crystal, symmetry, theory, net moment [μB per atom]
Mo2SiS6, P-3m1, optB86b-vdW, 0.00